When HfZrC2 (R-3m) (-3.6% biaxial strain in the (0001) plane) is calculated with DFT (r2SCAN), the density of states within about 0.2 eV of the Fermi level is 0.127 states/eV per atom.
When LaAgO3 (Pm-3m) is calculated with PW91, the density of states within about 0.2 eV of the Fermi level is 0.173 states/eV per atom.
We ran SevenNet-l3i5+D3(BJ) (machine-learned potential) on Sc4YN5 (C2/m) and found that its shear modulus (Hill average) is 135.6 GPa, its Young's modulus (Hill average) is 329.6 GPa, its Poisson's ratio (Hill average) is 0.215, its longitudinal speed of sound in a polycrystal is 8.886 km/s, its transverse speed of sound in a polycrystal is 5.354 km/s and its elastic Debye temperature is 772.2 K.
When a free-standing 2D crystal of PdSeO3 is calculated with DFT-PBE, the electron affinity is 4.08 eV.
We ran DFT (r2SCAN) on PbSi2Ge3 (I-4m2) and found that its volume is 24.3 Å³ per atom.
When NiB (P63/mmc) ((0001) plane strained biaxially by +3%, remaining dimensions unchanged) is calculated with PET-OMat-S (machine-learned potential) (remark: without LO-TO splitting), the highest zone-center phonon frequency is 1102 cm⁻¹.
When GaAl3Sb4 (P-4m2) is calculated with PET-MAD-S 1.6 (machine-learned potential), the bulk modulus is 51 GPa.
We ran PBE+U on Pb3ZrTi2O9 (Cmmm) and found that its calculated band gap is 2.46 eV.